Calculated properties

Calculations on the gas-phase reaction WCp2H2 + NH3 → WCp2H(NH2) + H2 with PBE0-D3(BJ) (remark: not checked against measurements) yield a reaction enthalpy at 298 K of 69.4 kJ/mol and a reaction entropy at 298 K and 1 bar of -26 J/(mol K). Calculations on the exchange reaction SiHCl3(g) + SiH(CH3)3(g) → SiH2Cl2(g) + SiCl(CH3)3(g) with PW6B95-D3(BJ)//ωB97X-D3(BJ) (remark: not checked against measurements) yield a reaction enthalpy at 298 K of -20.0 kJ/mol. With r2SCAN-D4//PBE0-D3(BJ), we obtain for the gas-phase reaction WOCl4 + HF → WOFCl3 + HCl a reaction enthalpy at 298 K of -26.2 kJ/mol. With ωB97M(2)//PBE0-D3(BJ), we obtain for the gas-phase reaction SeMe2 + NH3 → SeMe(NH2) + CH4 (remark: not checked against measurements) a reaction enthalpy at 298 K of 29.4 kJ/mol. Calculations on the gas-phase reaction Al(N(CH3)2)2(MeCp) → Al(cyclo[C(CH2)CHCHCHCH])(N(CH3)2) + HN(CH3)2 with ωB97M(2)//PBE0-D3(BJ) (remark: not checked against measurements) yield a reaction enthalpy at 298 K of 226.7 kJ/mol. With r2SCAN-D4//PBE0-D3(BJ), we obtain for the gas-phase reaction SeHF → Se + HF (remark: not checked against measurements) a reaction enthalpy at 298 K of 82.0 kJ/mol. With PW6B95-D3(BJ)//ωB97X-D3(BJ), we obtain for the gas-phase oxidative addition MoCp2 + H2O → MoHCp2(OH) (remark: the same calculation in ωB97M-V missed its lab check on transition metals' reaction enthalpies) a reaction enthalpy at 298 K of -76.1 kJ/mol. Calculations on the gas-phase reaction Ti(NMe2)3(NiPr2) → TiH(NMe2)3 + iPrN=CMe2 with r2SCAN-D4//PBE0-D3(BJ) (remark: not checked against measurements) yield a reaction enthalpy at 298 K of 164.3 kJ/mol. Calculations on the gas-phase reaction V(NEt2)4 + NH3 → V(NH2)(NEt2)3 + HNEt2 with ωB97M(2)//PBE0-D3(BJ) (remark: not checked against measurements) yield a reaction enthalpy at 298 K of 16.2 kJ/mol. Calculations on the exchange reaction MoOCl3(g) + BH3(g) → MoH(O)Cl2(g) + BH2Cl(g) with CCSD(T)//ωB97X-D3(BJ) (remark: not checked against measurements) yield a reaction enthalpy at 298 K of -13.6 kJ/mol. With ωB97M-V//ωB97X-D3(BJ), we obtain for the gas-phase silylation Ir(acac)(CO)2 + SiHCl3 → Ir(SiCl3)(CO)2 + Hacac (Hacac: acetylacetone (enol), acac: acetylacetonate) (remark: not checked against measurements) a reaction enthalpy at 298 K of 102.0 kJ/mol, a Gibbs energy of reaction at 100 °C and 1 bar of 90.4 kJ/mol, a Gibbs energy of reaction at 200 °C and 1 bar of 87.7 kJ/mol, a Gibbs energy of reaction at 300 °C and 1 bar of 85.0 kJ/mol and a Gibbs energy of reaction at 400 °C and 1 bar of 82.4 kJ/mol. With CCSD(T)//ωB97X-D3(BJ), we obtain for the metathesis reaction MoCl4(g) + SiH3N(CH3)2(g) → Mo(N(CH3)2)Cl3(g) + SiH3Cl(g) (remark: not checked against measurements) a reaction enthalpy at 298 K of -38.9 kJ/mol.